Simulation summary

At the DFT (r2SCAN) level, B4 Pa1 (P4/mbm) shows a volume of 10 Å³ per atom.
At the a study of an altermagnet's splitting in HSE06 (with r²SCAN+rVV10's k-mesh correction) level, Li3MnAgBi2 (I212121) shows a mean altermagnetic splitting in HSE06 of 0.060 eV.
At the r²SCAN+rVV10 level, La1 O1 Se1 Tl1 (R$\bar{3}$m) shows a net magnetic moment of 0.0 μB per atom.
According to hybrid DFT (HSE06), Cs4 Fe2 O3 Te2 (P$\bar{3}$m1) has a computed band gap of 3.1 eV.
According to DFT (r2SCAN), Sc2Ru5B4 (Pbam) has a net magnetic moment of 0.0 μB per atom.
In the lab, Cs3Sb (Fm-3m) shows a density of 4.4 g/cm³ (cubic). At the DFT-PBE level, cubic Cs$_3$Sb shows a density of 4.25 g/cm³, an energy above competing phases of 31 meV/atom and a cohesive energy of 1.55 eV/atom.
In experiments on Bi2 Cu1 O4 (kusachiite, P4/ncc), the density is 8.5 g/cm³. According to DFT (r2SCAN), Bi2 Cu1 O4 (C2/c) has a density of 8.38 g/cm³, an energy above competing phases of 40 meV/atom and a cohesive energy of 3.95 eV/atom.
According to r²SCAN+rVV10, Br1 C2 Fe1 Gd2 (Amm2) has a volume of 18 Å³ per atom.
At the r²SCAN+rVV10 level, Br5 Cs3 Fe1 (I4/mcm) (remark: the magnetic order is undecided) shows a net magnetic moment of 0.4 μB per atom.
According to DFT-PBE, O10 Pb2 S4 (C2) has a computed least direct gap of 3.54 eV.
According to r²SCAN+rVV10, S4 Sn1 Tl2 Zr1 (C2/c) has a computed band gap of 1.0 eV.
According to r²SCAN+rVV10, Ag2 Se2 Zn1 (P$\bar{4}$m2) has a bulk modulus of 68 GPa.